Q: What does r²SCAN give for AlNbO4 (I41md)?
A: The net magnetic moment is 0.0 μB/atom.

Q: What does r2SCAN+rVV10 give for EuZnIn2Sn (I4mm)?
A: The mean surface energy of the equilibrium shape is 0.685 J/m², the flatness of the equilibrium shape is 1, the elongation of the equilibrium shape is 1.2, the sphericity of the equilibrium shape is 0.93 and the formation energy of a 5 nm particle is -0.260 eV per atom.